{"compound": "Si2Se3S", "space_group": "Cm", "method": "RPBE+D3", "remark": "doubtful: it includes the strain energy of another functional's geometry", "energy of mixing from SiSe2 and SiS2 in the Ibam structure [meV/atom]": 3.986}